Compound & System & Method & Remark & Result \\
\hline
structurally reorganized variant of NH$_{2}$- and NH-bearing amorphous Si$_{3}$N$_{4}$ & one impact of a neutral 25 eV Ne atom, incident along the normal, aimed at a point 0.1 Å from the highest Si atom, on a line that passes 0.60 Å from H 0.7 Å above the top and 0.66 Å from N at the top, slab at 0 K, depths below the host's highest atom, negative above it & r²SCAN molecular dynamics & one trajectory, not a mean; a learned potential made the glass & depth of the projectile (at 27.4 fs) -0.39 Å; depth of the projectile (at 36.4 fs) -0.04 Å; depth of the projectile (at 48.4 fs) -0.07 Å; depth of the projectile (at 59.7 fs) -0.33 Å; depth of the projectile (at 70.5 fs) -0.63 Å; depth of the projectile (at 80.2 fs) -0.90 Å \\
F/Si(100) at a coverage of 13.5 atoms/nm² (starting from the clean p(2×2) buckled-dimer surface) & one impact of a neutral 50 eV Ar atom, incident at 30° from the normal, on a line that passes 1.53 Å from F 1.0 Å above the top and 1.74 Å from F 0.9 Å above the top, slab at 0 K, depths below the host's highest atom, negative above it & r²SCAN molecular dynamics & one trajectory, not a mean & depth of the projectile (at 453.1 fs) -1.65 Å \\
clean monoclinic HfO$_{2}$($\bar{1}$11) surface & one impact of a neutral 25 eV Kr atom, incident along the normal, on a line that passes 0.80 Å from O 1.2 Å below the top and 1.59 Å from Hf 1.2 Å below the top, slab at 0 K, depths below the host's highest atom, negative above it & r²SCAN molecular dynamics & one trajectory, not a mean & depth of the projectile (at 1.3 fs) -3.05 Å; depth of the projectile (at 9.8 fs) -2.40 Å; depth of the projectile (at 18.4 fs) -1.75 Å; depth of the projectile (at 27 fs) -1.11 Å; depth of the projectile (at 35.7 fs) -0.50 Å; depth of the projectile (at 47.2 fs) 0.10 Å \\